Within DFT-PBE, orthorhombic NbVN2 in Cmc2_1, no. 36 is found to have a mean density of states in a window of roughly ±0.2 eV centred on EF of 0.155 states/eV per atom.
orthorhombic IrRuGe2 (010) in Pmn2_1, no. 31 (film thickness 11.8 Å) was studied in DFT-PBEsol, where its mean density of states in a window of roughly ±0.2 eV centred on EF equals 0.567 states/eV per atom.
Within DFT (r2SCAN), B2 CuY (110) (film thickness 7.3 Å) is found to have a mean density of states in a window of roughly ±0.2 eV centred on EF of 0.782 states/eV per atom.
Within DFT-PBE, CaNi2Si2 in I4/mmm is found to have a mean density of states in a window of roughly ±0.2 eV centred on EF of 0.595 states/eV per atom.
A freestanding sheet of monoclinic ReWS4 in C2/m, no. 12 (1-layer) was studied in DFT (LDA), where its mean density of states in a window of roughly ±0.2 eV centred on EF equals 0.547 states/eV per atom.
Within DFT-PBE, the (100) surface of LiAl3 in I4/mmm (12.1 Å film) is found to have a mean density of states in a window of roughly ±0.2 eV centred on EF of 0.358 states/eV per atom.
The (010) surface of PtGe2 in Pnnm (12.6 Å film) was studied in rSCAN, where its mean density of states in a window of roughly ±0.2 eV centred on EF equals 0.425 states/eV per atom.
Within DFT-PBE, orthorhombic ordered W0.5Mo0.5 (010) in Cmmm, no. 65 (film thickness 8.9 Å) is found to have a mean density of states in a window of roughly ±0.2 eV centred on EF of 0.778 states/eV per atom.
tetragonal Al2NiNb (100) in I-4m2, no. 119 (film thickness 3.8 Å) was studied in DFT (r2SCAN) (remark: doubtful), where its mean density of states in a window of roughly ±0.2 eV centred on EF equals 0.490 states/eV per atom.
silver (111) (film thickness 14.0 Å) was studied in PBE+D3, where its mean density of states in a window of roughly ±0.2 eV centred on EF equals 0.274 states/eV per atom.
Within DFT (LDA), a (0001) film of Mo3Sn (about 9 Å thick, with Cd for the outermost Sn) is found to have a mean density of states in a window of roughly ±0.2 eV centred on EF of 0.907 states/eV per atom.
Within DFT-PBE, tetragonal ordered Cs0.5K0.5 (101) in P4/mmm, no. 123 (film thickness 11.7 Å) is found to have a mean density of states in a window of roughly ±0.2 eV centred on EF of 0.865 states/eV per atom.